Simulation summary

| Crystal | System | Theory | Remark | Bader charge of the reacting Ta atom at the transition state [e] | Bader charge of the reacting S atom at the transition state [e] | Bader charge of the reacting Mo atom at the transition state [e] | Bader charge of the reacting Cl atom at the transition state [e] |
|---|---|---|---|---|---|---|---|
| non-crystalline Ta₂O₅ with 4.7 surface OH groups per square nanometer | reaction [C4H9S]* + MoO2Cl2 → Cl* + [C4H9S]MoO2Cl at a full inhibitor layer of butanethiol (bound by BuSH + OH* → C4H9S* + H2O; 3.1 per nm²), cell footprint 1.27 nm² | r2SCAN+rVV10 | an unconfirmed saddle; one patch of a glass that a learned potential made; the slab has a lower form | 3.00 | -0.40 | 2.39 | -0.64 |